Computed values

At the PET-OMat-S (machine-learned potential) level, ordered CoAl0.5In0.5O4 (P-1, No. 2) shows a lowest q = 0 optical phonon frequency ν_opt (minus sign if imaginary) of 115.6 cm-1.
At the PBEsol+DMFT level, A15 V3Pt shows a largest lasting magnetic moment of any d shell in the paramagnetic regime of 0.306 μB, a largest instantaneous d-electron local moment of 1.905 μB and an effective mass enhancement of 1.326.
At the rev-vdW-DF2 level, InGa2TeSe2 (P3m1) (at 2 GPa) shows an average volume per atom of 26.7 A^3/atom.
At the r2SCAN level, ordered Mg0.8Hg0.2Te (R-3m, No. 166) (pressure: 2 GPa) shows an average volume per atom of 25.9 A^3/atom.
According to HSE06, ordered CsCaP0.5As0.5 (P2_1/m, No. 11) has an E − E(P4mm ordering) of -0.604 meV per atom.
According to PET-OMAD-S (machine-learned potential), Ca3Cu2Hg2P4 (P-3m1, No. 164) has a lowest q = 0 optical phonon frequency ν_opt (minus sign if imaginary) of 30.21 cm-1.
At the evGW0@r2SCAN level, Cs2KHS2O8 (C2/m, No. 12) (in the Cs2KHSe2O8 lattice) shows a calculated E_gap of 8.31 eV.
At the PET-OMAD-S+D3(BJ) (machine-learned potential) level, wurtzite ZnTe (ε_[11-20] = -2%, uniaxial) shows an E(ε) − E(0) of 2.339 meV per atom and a longitudinal stress in uniaxial tension (+) or compression (−) of -1.399 GPa.